Relaxed structures from a DFT study of Ti on W's site in free-standing monolayer WSe2 (2H) under 2% biaxial tension

They can include metastable forms and reference structures, such as a clean host or a free molecule. Learned potentials proposed many of the starting structures, and made any amorphous part.

A slab (Se72TiW35, charge +2), relaxed in r2SCAN+rVV10:
108
Lattice="20.191 0 0 -10.0955 17.4859 0 0 0 19" pbc="T T F"
Se -1.687 4.908 7.846
Se 3.37 7.785 7.847
Se 13.462 7.772 7.85
Se -1.677 10.689 7.849
Se -6.688 13.57 7.846
Se 6.685 13.56 7.84
Se -1.669 16.512 7.847
Se 4.991 16.495 7.839
Se 6.738 1.941 7.856
Se 10.09 1.947 7.852
Se 13.459 1.948 7.858
Se 16.835 1.929 7.872
Se -0.012 1.996 7.881
Se 3.377 1.95 7.852
Se 1.694 4.881 7.863
Se 5.05 4.865 7.856
Se 8.418 4.86 7.851
Se 11.777 4.855 7.856
Se 15.135 4.861 7.855
Se -3.369 7.778 7.856
Se -0.001 7.79 7.852
Se 6.731 7.765 7.852
Se 10.093 7.772 7.856
Se -5.043 10.68 7.856
Se 1.678 10.683 7.851
Se 5.037 10.676 7.854
Se 8.417 10.682 7.858
Se 11.777 10.677 7.855
Se -3.35 13.59 7.852
Se -0.005 13.598 7.851
Se 3.351 13.592 7.857
Se 10.088 13.616 7.872
Se -8.373 16.477 7.881
Se -5.021 16.512 7.864
Se 1.668 16.51 7.854
Se 8.366 16.487 7.903
Ti 0.043 0.024 9.501
W 3.388 0.009 9.5
W 10.094 0.003 9.499
W 13.44 0.001 9.5
W 1.703 2.93 9.5
W 5.052 2.917 9.499
W 8.412 2.922 9.499
W 11.772 2.908 9.499
W 15.156 2.914 9.5
W -1.689 2.997 9.5
W 6.737 5.825 9.499
W 10.097 5.829 9.499
W 13.457 5.837 9.5
W 16.814 5.833 9.5
W 0 5.855 9.499
W 3.375 5.857 9.499
W 1.686 8.745 9.499
W 5.05 8.74 9.499
W 8.405 8.74 9.499
W 11.783 8.735 9.5
W 15.141 8.742 9.5
W -1.684 8.756 9.499
W -3.354 11.649 9.499
W 3.353 11.649 9.499
W 6.722 11.639 9.5
W 13.459 11.644 9.5
W 0.002 11.658 9.499
W 10.102 11.669 9.5
W -8.344 14.525 9.501
W 8.329 14.514 9.501
W -5.025 14.559 9.5
W -1.68 14.573 9.499
W 1.669 14.565 9.499
W 5.038 14.567 9.5
W 6.638 17.441 9.501
W -3.336 17.48 9.499
Se 6.738 1.941 11.141
Se 10.09 1.947 11.146
Se 13.459 1.948 11.141
Se 16.835 1.929 11.129
Se -0.012 1.997 11.12
Se 3.378 1.951 11.147
Se 1.695 4.882 11.135
Se 5.05 4.865 11.141
Se 8.418 4.86 11.147
Se 11.776 4.854 11.142
Se 15.135 4.861 11.145
Se -3.368 7.779 11.143
Se -0.001 7.791 11.146
Se 6.731 7.765 11.146
Se 10.092 7.771 11.143
Se 13.462 7.772 11.15
Se -5.043 10.68 11.143
Se -1.676 10.689 11.149
Se 1.678 10.683 11.147
Se 5.036 10.675 11.145
Se 8.417 10.682 11.142
Se 11.777 10.677 11.145
Se -3.349 13.59 11.146
Se -0.005 13.598 11.147
Se 3.351 13.592 11.141
Se 10.089 13.616 11.129
Se -8.372 16.477 11.12
Se -5.02 16.512 11.135
Se 1.667 16.51 11.145
Se 8.366 16.487 11.099
Se -1.687 4.909 11.154
Se 3.37 7.785 11.15
Se -6.687 13.57 11.154
Se 6.684 13.56 11.161
Se -1.669 16.512 11.15
Se 4.99 16.495 11.161

A slab (Se72TiW35, charge +2, net moment 2 μB), relaxed in r2SCAN+rVV10:
108
Lattice="20.191 0 0 -10.0955 17.4859 0 0 0 19" pbc="T T F"
Se 10.093 1.943 7.849
Se -1.689 4.907 7.84
Se 1.695 4.898 7.844
Se 13.458 7.772 7.849
Se -1.68 10.689 7.85
Se -6.699 13.573 7.845
Se -0.003 13.594 7.85
Se 6.7 13.567 7.845
Se -5.01 16.499 7.845
Se 4.999 16.493 7.84
Se 3.364 1.94 7.867
Se 6.738 1.944 7.856
Se 13.457 1.947 7.857
Se 16.842 1.932 7.871
Se -0.003 1.992 7.886
Se 5.051 4.859 7.855
Se 8.415 4.859 7.855
Se 11.779 4.855 7.858
Se 15.137 4.856 7.857
Se -3.368 7.779 7.857
Se -0.001 7.785 7.857
Se 3.369 7.782 7.852
Se 6.734 7.768 7.852
Se 10.094 7.768 7.855
Se -5.043 10.676 7.853
Se 1.681 10.685 7.851
Se 5.039 10.675 7.853
Se 8.412 10.68 7.855
Se 11.779 10.677 7.857
Se -3.353 13.592 7.857
Se 3.352 13.592 7.857
Se 10.096 13.601 7.867
Se -8.367 16.487 7.875
Se -1.673 16.513 7.853
Se 1.673 16.511 7.857
Se 8.367 16.49 7.886
W 10.095 0.004 9.5
W 13.45 0.005 9.5
W 5.052 2.913 9.5
W 8.42 2.916 9.5
W 11.769 2.907 9.5
W 15.156 2.905 9.5
W -1.689 3.006 9.5
W 1.689 2.982 9.5
W 0.003 5.838 9.5
W 3.374 5.846 9.5
W 6.73 5.829 9.5
W 10.097 5.827 9.5
W 13.461 5.838 9.5
W 16.815 5.833 9.5
W 1.684 8.75 9.5
W 5.053 8.739 9.5
W 8.411 8.741 9.5
W 11.779 8.734 9.5
W 15.138 8.739 9.5
W -1.684 8.758 9.5
W -6.723 11.646 9.5
W -3.36 11.647 9.5
W 6.719 11.639 9.5
W 0.001 11.655 9.5
W 3.359 11.65 9.5
W 10.097 11.653 9.5
W -8.362 14.523 9.5
W 8.356 14.53 9.5
W -5.035 14.563 9.5
W -1.672 14.571 9.5
W 1.668 14.563 9.5
W 5.04 14.562 9.5
W 6.646 17.443 9.5
Ti -10.069 17.47 9.5
W -6.664 17.464 9.5
W -3.353 17.483 9.5
Se 3.364 1.94 11.133
Se 6.738 1.944 11.143
Se 13.457 1.947 11.143
Se 16.842 1.932 11.129
Se -0.003 1.992 11.114
Se 5.051 4.859 11.144
Se 8.415 4.859 11.145
Se 11.779 4.855 11.142
Se 15.137 4.856 11.143
Se -3.368 7.779 11.143
Se -0.001 7.785 11.143
Se 3.369 7.782 11.147
Se 6.734 7.768 11.147
Se 10.094 7.767 11.145
Se -5.043 10.676 11.146
Se -1.68 10.689 11.15
Se 1.681 10.685 11.148
Se 5.039 10.675 11.147
Se 8.412 10.68 11.145
Se 11.78 10.677 11.143
Se -3.353 13.592 11.143
Se -0.003 13.594 11.15
Se 3.352 13.592 11.143
Se 10.096 13.601 11.133
Se -8.367 16.487 11.125
Se -1.673 16.513 11.146
Se 1.673 16.511 11.143
Se 8.367 16.49 11.114
Se 10.093 1.943 11.15
Se -1.689 4.908 11.16
Se 1.695 4.898 11.155
Se 13.459 7.772 11.151
Se -6.699 13.573 11.155
Se 6.7 13.567 11.155
Se -5.009 16.499 11.155
Se 4.999 16.493 11.16

A slab (Se72TiW35, net moment 2 μB), relaxed in r2SCAN+rVV10:
108
Lattice="20.191 0 0 -10.0955 17.4859 0 0 0 19" pbc="T T F"
Se 1.686 4.896 7.847
Se -6.696 13.573 7.841
Se 6.697 13.577 7.846
Se -5.008 16.498 7.843
Se 3.357 1.936 7.874
Se 6.731 1.944 7.86
Se 10.097 1.944 7.857
Se 13.457 1.943 7.86
Se 16.819 1.946 7.852
Se 0.005 1.985 7.869
Se -1.69 4.875 7.861
Se 5.049 4.86 7.856
Se 8.413 4.857 7.859
Se 11.776 4.858 7.856
Se 15.141 4.861 7.859
Se -3.367 7.779 7.853
Se -0.002 7.783 7.856
Se 3.366 7.779 7.858
Se 6.73 7.772 7.856
Se 10.095 7.772 7.859
Se 13.46 7.77 7.857
Se -5.041 10.678 7.856
Se -1.68 10.685 7.855
Se 1.679 10.688 7.854
Se 5.041 10.681 7.858
Se 8.411 10.683 7.856
Se 11.777 10.685 7.859
Se -3.354 13.594 7.859
Se 0.001 13.598 7.855
Se 3.354 13.596 7.856
Se 10.097 13.613 7.875
Se -8.377 16.493 7.885
Se -1.672 16.512 7.856
Se 1.675 16.512 7.853
Se 5.028 16.512 7.861
Se 8.378 16.488 7.87
W 10.098 0 9.5
W 16.799 0.012 9.5
Ti 20.162 0.016 9.5
W 5.046 2.918 9.5
W 8.415 2.912 9.5
W 11.776 2.918 9.5
W 15.144 2.914 9.5
W 18.486 2.93 9.5
W 1.677 2.981 9.5
W -3.371 5.847 9.5
W 0.002 5.846 9.5
W 3.371 5.838 9.5
W 6.73 5.831 9.5
W 10.095 5.829 9.5
W 13.457 5.829 9.5
W -5.047 8.741 9.5
W -1.686 8.747 9.5
W 5.048 8.743 9.5
W 8.41 8.742 9.5
W 11.781 8.742 9.5
W 1.681 8.751 9.5
W -6.721 11.649 9.5
W 6.724 11.649 9.5
W -3.359 11.651 9.5
W 0 11.657 9.5
W 3.357 11.654 9.5
W 10.091 11.657 9.5
W -8.345 14.525 9.5
W 8.348 14.541 9.5
W -5.038 14.565 9.5
W -1.674 14.57 9.5
W 1.677 14.572 9.5
W 5.034 14.56 9.5
W -6.657 17.454 9.5
W -3.352 17.481 9.5
W 3.346 17.481 9.5
Se 3.356 1.937 11.126
Se 6.731 1.944 11.14
Se 10.097 1.944 11.143
Se 13.457 1.943 11.14
Se 16.819 1.946 11.148
Se 0.005 1.986 11.13
Se -1.69 4.875 11.139
Se 5.049 4.86 11.144
Se 8.413 4.857 11.141
Se 11.776 4.858 11.143
Se 15.141 4.861 11.14
Se -3.367 7.779 11.147
Se -0.002 7.783 11.144
Se 3.366 7.779 11.142
Se 6.73 7.772 11.144
Se 10.096 7.772 11.141
Se 13.46 7.77 11.143
Se -5.041 10.678 11.143
Se -1.68 10.685 11.145
Se 1.679 10.688 11.146
Se 5.041 10.681 11.142
Se 8.411 10.683 11.143
Se 11.777 10.685 11.14
Se -3.354 13.594 11.141
Se 0.001 13.598 11.145
Se 3.354 13.596 11.144
Se 10.097 13.612 11.125
Se -8.376 16.493 11.115
Se -1.672 16.512 11.144
Se 1.675 16.512 11.147
Se 5.028 16.512 11.139
Se 8.378 16.488 11.13
Se 1.686 4.896 11.153
Se -6.695 13.573 11.159
Se 6.697 13.577 11.154
Se -5.008 16.498 11.158

A slab (Se72TiW35), relaxed in r2SCAN+rVV10:
108
Lattice="20.191 0 0 -10.0955 17.4859 0 0 0 19" pbc="T T F"
Se 3.361 1.938 7.866
Se 6.734 1.942 7.859
Se 10.096 1.943 7.857
Se 13.458 1.942 7.86
Se 16.831 1.939 7.866
Se 0.001 1.998 7.893
Se -1.691 4.9 7.856
Se 1.691 4.901 7.855
Se 5.05 4.858 7.859
Se 8.414 4.856 7.857
Se 11.777 4.856 7.857
Se 15.141 4.858 7.86
Se -3.368 7.783 7.854
Se 0 7.79 7.855
Se 3.368 7.783 7.854
Se 6.732 7.769 7.857
Se 10.096 7.769 7.858
Se 13.46 7.769 7.857
Se -5.038 10.676 7.854
Se -1.679 10.686 7.855
Se 1.68 10.686 7.855
Se 5.038 10.676 7.854
Se 8.412 10.681 7.86
Se 11.779 10.681 7.86
Se -6.696 13.569 7.856
Se -3.347 13.588 7.855
Se 0.001 13.595 7.855
Se 3.348 13.589 7.855
Se 6.696 13.569 7.856
Se 10.096 13.604 7.866
Se -8.363 16.485 7.893
Se -5.005 16.498 7.856
Se -1.67 16.509 7.854
Se 1.671 16.509 7.854
Se 5.006 16.499 7.856
Se 8.364 16.484 7.893
Ti -0.001 -0.001 9.5
W 5.043 2.91 9.5
W 8.415 2.914 9.5
W 11.777 2.914 9.5
W 15.148 2.91 9.5
W -1.694 2.971 9.5
W 1.695 2.974 9.5
W -3.374 5.849 9.5
W 3.375 5.849 9.5
W 6.733 5.828 9.5
W 10.096 5.827 9.5
W 13.459 5.828 9.5
W 0 5.857 9.5
W -5.047 8.742 9.5
W 5.048 8.742 9.5
W 8.413 8.739 9.5
W 11.779 8.739 9.5
W -1.683 8.75 9.5
W 1.684 8.751 9.5
W -6.716 11.636 9.5
W 6.717 11.636 9.5
W -3.357 11.65 9.5
W 0 11.656 9.5
W 3.358 11.65 9.5
W 10.096 11.662 9.5
W -8.366 14.531 9.5
W 8.367 14.53 9.5
W -5.022 14.555 9.5
W -1.674 14.566 9.5
W 1.675 14.567 9.5
W 5.023 14.556 9.5
W -6.673 17.464 9.5
W -3.341 17.482 9.5
W 0 17.484 9.5
W 3.342 17.482 9.5
W 6.675 17.466 9.5
Se 3.361 1.939 11.133
Se 6.734 1.942 11.14
Se 10.096 1.943 11.143
Se 13.458 1.942 11.14
Se 16.831 1.939 11.134
Se 0.001 1.998 11.107
Se -1.691 4.9 11.144
Se 1.691 4.901 11.144
Se 5.05 4.858 11.14
Se 8.414 4.856 11.142
Se 11.777 4.856 11.142
Se 15.141 4.858 11.14
Se -3.368 7.783 11.146
Se 0 7.79 11.145
Se 3.368 7.783 11.146
Se 6.732 7.769 11.143
Se 10.096 7.769 11.142
Se 13.46 7.769 11.143
Se -5.038 10.676 11.146
Se -1.679 10.686 11.145
Se 1.68 10.686 11.145
Se 5.038 10.676 11.146
Se 8.412 10.681 11.14
Se 11.779 10.681 11.14
Se -6.696 13.569 11.144
Se -3.347 13.588 11.145
Se 0.001 13.595 11.145
Se 3.348 13.589 11.145
Se 6.696 13.569 11.144
Se 10.096 13.604 11.134
Se -8.363 16.485 11.107
Se -5.005 16.498 11.144
Se -1.67 16.509 11.146
Se 1.671 16.509 11.146
Se 5.006 16.499 11.144
Se 8.364 16.484 11.107

A slab (Se72TiW35, charge +1, net moment 1 μB), relaxed in r2SCAN+rVV10:
108
Lattice="20.191 0 0 -10.0955 17.4859 0 0 0 19" pbc="T T F"
Se -1.69 4.896 7.847
Se 1.69 4.897 7.845
Se -6.697 13.57 7.844
Se 6.699 13.571 7.846
Se -5.007 16.498 7.844
Se 5.008 16.499 7.849
Se 3.362 1.936 7.869
Se 6.735 1.944 7.857
Se 10.097 1.944 7.852
Se 13.456 1.943 7.858
Se 16.83 1.939 7.869
Se 0.002 1.988 7.882
Se 5.052 4.859 7.856
Se 8.414 4.856 7.856
Se 11.776 4.857 7.856
Se 15.139 4.858 7.857
Se -3.369 7.78 7.854
Se 0.001 7.784 7.856
Se 3.369 7.779 7.854
Se 6.731 7.769 7.853
Se 10.096 7.769 7.856
Se 13.459 7.768 7.853
Se -5.041 10.676 7.854
Se -1.68 10.685 7.852
Se 1.68 10.686 7.852
Se 5.042 10.677 7.855
Se 8.412 10.679 7.857
Se 11.777 10.679 7.858
Se -3.354 13.592 7.858
Se 0.001 13.596 7.852
Se 3.354 13.591 7.857
Se 10.099 13.605 7.871
Se -8.369 16.487 7.881
Se -1.672 16.511 7.854
Se 1.672 16.512 7.855
Se 8.373 16.489 7.885
W 10.094 0.003 9.499
W 13.444 -0.002 9.501
W 5.048 2.915 9.499
W 8.419 2.912 9.499
W 11.774 2.913 9.5
W 15.143 2.913 9.501
W -1.692 2.982 9.501
W 1.691 2.983 9.5
W -3.374 5.841 9.499
W 0.001 5.842 9.499
W 3.372 5.839 9.499
W 6.732 5.83 9.499
W 10.095 5.828 9.499
W 13.459 5.83 9.499
W -1.685 8.75 9.499
W 5.05 8.74 9.499
W 8.41 8.738 9.5
W 11.781 8.737 9.499
W 15.139 8.74 9.499
W 1.685 8.751 9.499
W -6.721 11.643 9.5
W -3.358 11.648 9.499
W 3.358 11.649 9.5
W 6.723 11.643 9.5
W -0.001 11.656 9.499
W 10.094 11.655 9.501
W -8.352 14.522 9.501
W 8.356 14.527 9.502
W -5.038 14.564 9.499
W -1.672 14.568 9.499
W 1.674 14.568 9.5
W 5.036 14.562 9.501
Ti -10.088 17.48 9.503
W -6.66 17.456 9.5
W -3.35 17.483 9.499
W 6.665 17.459 9.502
Se 3.363 1.936 11.13
Se 6.736 1.944 11.141
Se 10.096 1.944 11.146
Se 13.455 1.944 11.143
Se 16.829 1.94 11.133
Se 0.002 1.99 11.12
Se 5.052 4.859 11.143
Se 8.414 4.856 11.142
Se 11.776 4.857 11.142
Se 15.139 4.859 11.143
Se -3.369 7.78 11.144
Se 0 7.785 11.142
Se 3.368 7.779 11.144
Se 6.731 7.769 11.145
Se 10.096 7.768 11.143
Se 13.459 7.768 11.146
Se -5.04 10.676 11.144
Se -1.68 10.685 11.146
Se 1.679 10.686 11.146
Se 5.041 10.676 11.145
Se 8.412 10.678 11.144
Se 11.778 10.678 11.142
Se -3.353 13.592 11.141
Se 0 13.596 11.146
Se 3.352 13.59 11.143
Se 10.099 13.604 11.132
Se -8.367 16.486 11.121
Se -1.672 16.511 11.144
Se 1.671 16.511 11.145
Se 8.373 16.488 11.12
Se -1.69 4.898 11.153
Se 1.69 4.898 11.154
Se -6.695 13.569 11.156
Se 6.698 13.571 11.156
Se -5.006 16.498 11.156
Se 5.007 16.499 11.155

A slab (Se72TiW35, charge +1, net moment 3 μB), relaxed in r2SCAN+rVV10:
108
Lattice="20.191 0 0 -10.0955 17.4859 0 0 0 19" pbc="T T F"
Se -1.689 4.897 7.843
Se 1.69 4.897 7.843
Se -6.699 13.575 7.843
Se 6.7 13.575 7.843
Se -5.01 16.501 7.843
Se 5.01 16.501 7.842
Se 3.36 1.94 7.871
Se 6.735 1.945 7.857
Se 10.096 1.945 7.853
Se 13.457 1.946 7.856
Se 16.832 1.94 7.87
Se 0.001 1.989 7.876
Se 5.052 4.86 7.857
Se 8.414 4.858 7.857
Se 11.777 4.858 7.857
Se 15.139 4.86 7.857
Se -3.368 7.78 7.855
Se 0 7.784 7.858
Se 3.369 7.78 7.856
Se 6.732 7.771 7.853
Se 10.095 7.771 7.857
Se 13.459 7.771 7.852
Se -5.042 10.679 7.855
Se -1.679 10.688 7.852
Se 1.68 10.688 7.852
Se 5.043 10.679 7.855
Se 8.413 10.682 7.857
Se 11.778 10.682 7.857
Se -3.355 13.595 7.858
Se 0 13.597 7.852
Se 3.356 13.595 7.857
Se 10.097 13.608 7.87
Se -8.372 16.491 7.876
Se -1.674 16.514 7.855
Se 1.674 16.514 7.855
Se 8.372 16.492 7.877
Ti 0 0 9.501
W 6.742 -0.001 9.5
W 10.095 0.005 9.499
W 13.449 0 9.499
W 5.05 2.915 9.501
W 8.418 2.913 9.5
W 11.774 2.913 9.499
W 15.142 2.915 9.499
W -1.69 2.987 9.5
W 1.69 2.988 9.5
W -3.37 5.839 9.499
W 0 5.838 9.5
W 3.37 5.839 9.5
W 6.732 5.833 9.5
W 10.096 5.829 9.5
W 13.459 5.834 9.499
W 5.051 8.741 9.5
W 8.41 8.74 9.5
W 11.781 8.74 9.5
W 15.14 8.741 9.499
W -1.685 8.752 9.499
W 1.685 8.752 9.5
W -6.723 11.648 9.5
W 6.724 11.648 9.5
W -3.358 11.65 9.499
W 0.001 11.658 9.499
W 3.359 11.651 9.499
W 10.096 11.657 9.5
W -8.352 14.528 9.5
W 8.355 14.528 9.5
W -5.039 14.567 9.5
W -1.673 14.57 9.499
W 1.674 14.57 9.499
W 5.04 14.568 9.499
W -6.663 17.456 9.501
W 6.663 17.457 9.5
Se 3.359 1.94 11.13
Se 6.735 1.945 11.143
Se 10.096 1.945 11.146
Se 13.457 1.945 11.143
Se 16.831 1.94 11.13
Se 0 1.99 11.124
Se 5.052 4.86 11.143
Se 8.414 4.858 11.143
Se 11.777 4.858 11.142
Se 15.139 4.86 11.143
Se -3.368 7.78 11.144
Se 0 7.784 11.141
Se 3.368 7.78 11.144
Se 6.732 7.771 11.147
Se 10.096 7.771 11.142
Se 13.459 7.771 11.146
Se -5.042 10.679 11.144
Se -1.679 10.688 11.147
Se 1.68 10.688 11.147
Se 5.042 10.679 11.144
Se 8.413 10.682 11.143
Se 11.778 10.681 11.143
Se -3.354 13.594 11.141
Se 0.001 13.597 11.146
Se 3.355 13.595 11.141
Se 10.096 13.607 11.13
Se -8.371 16.491 11.125
Se -1.673 16.513 11.144
Se 1.674 16.513 11.143
Se 8.372 16.491 11.124
Se -1.69 4.897 11.157
Se 1.689 4.897 11.157
Se -6.698 13.574 11.157
Se 6.7 13.575 11.156
Se -5.01 16.501 11.158
Se 5.01 16.501 11.157

A slab (Se72TiW35, charge +1, net moment 3 μB), relaxed in HSE06:
108
Lattice="20.1177 0 0 -10.0589 17.4225 0 0 0 19" pbc="T T F"
Se -1.683 4.883 7.842
Se 1.684 4.884 7.842
Se -6.671 13.523 7.843
Se 6.671 13.522 7.842
Se -4.988 16.438 7.842
Se 4.988 16.438 7.843
Se 3.349 1.933 7.877
Se 6.712 1.938 7.86
Se 10.059 1.938 7.856
Se 13.407 1.937 7.86
Se 16.769 1.933 7.878
Se 0 1.984 7.882
Se 5.034 4.843 7.86
Se 8.384 4.84 7.861
Se 11.734 4.84 7.861
Se 15.084 4.843 7.86
Se 6.708 7.742 7.856
Se 10.059 7.741 7.861
Se 13.41 7.742 7.856
Se -3.357 7.751 7.859
Se 0 7.756 7.862
Se 3.357 7.752 7.859
Se -5.024 10.639 7.859
Se -1.674 10.648 7.856
Se 1.674 10.648 7.856
Se 5.024 10.639 7.859
Se 8.381 10.641 7.86
Se 11.736 10.641 7.86
Se -3.342 13.544 7.862
Se 0 13.547 7.856
Se 3.342 13.544 7.862
Se 10.059 13.555 7.878
Se -8.34 16.43 7.882
Se 8.34 16.43 7.882
Se -1.667 16.453 7.859
Se 1.667 16.453 7.86
Ti 0 -0.001 9.5
W 10.059 0.005 9.5
W 5.036 2.907 9.5
W 8.387 2.902 9.5
W 11.731 2.902 9.5
W 15.083 2.907 9.5
W -1.686 2.989 9.5
W 1.686 2.989 9.499
W -3.356 5.817 9.5
W 0 5.816 9.5
W 3.357 5.817 9.5
W 6.707 5.812 9.5
W 10.059 5.807 9.5
W 13.411 5.812 9.5
W -1.68 8.72 9.5
W 1.68 8.72 9.5
W 5.034 8.708 9.5
W 8.379 8.708 9.5
W 11.739 8.707 9.5
W 15.084 8.708 9.5
W -6.699 11.606 9.5
W -3.347 11.607 9.5
W 0 11.615 9.5
W 3.347 11.607 9.5
W 6.699 11.606 9.5
W 10.059 11.607 9.5
W -8.313 14.468 9.5
W -5.022 14.514 9.5
W -1.667 14.517 9.5
W 1.667 14.517 9.5
W 5.021 14.514 9.5
W 8.313 14.467 9.5
W -6.627 17.388 9.5
W -3.342 17.42 9.5
W 3.342 17.42 9.501
W 6.627 17.387 9.5
Se 3.349 1.934 11.122
Se 6.712 1.938 11.14
Se 10.059 1.938 11.144
Se 13.406 1.937 11.141
Se 16.769 1.933 11.123
Se 0.001 1.984 11.117
Se 5.034 4.843 11.14
Se 8.384 4.84 11.139
Se 11.734 4.84 11.139
Se 15.084 4.843 11.14
Se 6.708 7.742 11.144
Se 10.059 7.741 11.139
Se 13.41 7.742 11.144
Se -3.357 7.752 11.141
Se 0 7.756 11.138
Se 3.357 7.751 11.141
Se -5.024 10.639 11.141
Se -1.674 10.648 11.144
Se 1.674 10.648 11.144
Se 5.024 10.639 11.141
Se 8.381 10.641 11.14
Se 11.737 10.641 11.14
Se -3.342 13.544 11.138
Se 0 13.547 11.144
Se 3.342 13.544 11.138
Se 10.059 13.555 11.123
Se -8.341 16.43 11.118
Se 8.341 16.429 11.117
Se -1.667 16.453 11.141
Se 1.667 16.453 11.141
Se -1.683 4.883 11.158
Se 1.684 4.883 11.157
Se -6.671 13.522 11.158
Se 6.671 13.522 11.158
Se -4.988 16.438 11.158
Se 4.988 16.438 11.158

A slab (Se72TiW35, charge +1, net moment 1 μB), relaxed in HSE06:
108
Lattice="20.1177 0 0 -10.0589 17.4225 0 0 0 19" pbc="T T F"
Se -1.683 4.885 7.847
Se 1.685 4.886 7.844
Se -6.669 13.52 7.843
Se 6.67 13.521 7.845
Se -4.984 16.437 7.843
Se 4.987 16.438 7.847
Se 3.352 1.932 7.876
Se 6.712 1.938 7.861
Se 10.06 1.938 7.857
Se 13.407 1.937 7.861
Se 16.767 1.934 7.875
Se 0.002 1.985 7.886
Se 5.035 4.844 7.859
Se 8.385 4.84 7.86
Se 11.734 4.84 7.861
Se 15.085 4.843 7.861
Se 6.708 7.742 7.857
Se 10.06 7.741 7.86
Se 13.411 7.741 7.857
Se -3.357 7.753 7.858
Se 0.001 7.758 7.861
Se 3.357 7.753 7.859
Se -5.022 10.638 7.859
Se -1.673 10.648 7.856
Se 1.674 10.649 7.856
Se 5.023 10.639 7.859
Se 8.381 10.64 7.859
Se 11.736 10.641 7.861
Se -3.341 13.544 7.863
Se 0.001 13.548 7.856
Se 3.34 13.543 7.861
Se 10.062 13.554 7.876
Se -8.337 16.428 7.886
Se 8.34 16.428 7.887
Se -1.666 16.453 7.859
Se 1.666 16.453 7.859
W 10.059 0.005 9.5
W 5.034 2.908 9.5
W 8.388 2.903 9.5
W 11.732 2.903 9.5
W 15.086 2.905 9.501
W -1.689 2.983 9.5
W 1.687 2.987 9.499
W -3.359 5.821 9.5
W 0.002 5.822 9.5
W 3.36 5.819 9.5
W 6.708 5.811 9.5
W 10.059 5.807 9.5
W 13.411 5.81 9.5
W -1.679 8.72 9.5
W 1.68 8.72 9.5
W 5.033 8.709 9.5
W 8.381 8.708 9.5
W 11.739 8.707 9.5
W 15.084 8.709 9.5
W -6.696 11.605 9.5
W -3.346 11.607 9.5
W 0 11.615 9.5
W 3.347 11.608 9.5
W 6.699 11.603 9.5
W 10.057 11.609 9.5
W -8.313 14.462 9.5
W -5.02 14.514 9.5
W -1.666 14.517 9.5
W 1.668 14.516 9.5
W 5.018 14.51 9.5
W 8.316 14.468 9.5
Ti -10.052 17.418 9.5
W -6.622 17.391 9.5
W -3.339 17.42 9.5
W 3.338 17.421 9.501
W 6.631 17.393 9.5
Se 3.352 1.932 11.123
Se 6.712 1.938 11.139
Se 10.06 1.938 11.143
Se 13.406 1.937 11.14
Se 16.768 1.934 11.126
Se 0.003 1.984 11.113
Se 5.035 4.844 11.14
Se 8.385 4.84 11.139
Se 11.734 4.84 11.14
Se 15.085 4.844 11.14
Se 6.708 7.742 11.142
Se 10.06 7.741 11.139
Se 13.411 7.741 11.143
Se -3.357 7.753 11.141
Se 0.001 7.758 11.139
Se 3.357 7.752 11.141
Se -5.022 10.638 11.141
Se -1.673 10.648 11.144
Se 1.674 10.649 11.144
Se 5.024 10.639 11.141
Se 8.381 10.64 11.141
Se 11.736 10.64 11.139
Se -3.341 13.544 11.138
Se 0 13.547 11.144
Se 3.34 13.542 11.139
Se 10.062 13.553 11.124
Se -8.337 16.428 11.113
Se 8.341 16.428 11.113
Se -1.666 16.453 11.141
Se 1.666 16.453 11.142
Se -1.683 4.885 11.153
Se 1.685 4.885 11.155
Se -6.668 13.52 11.157
Se 6.671 13.52 11.155
Se -4.984 16.438 11.157
Se 4.987 16.438 11.154
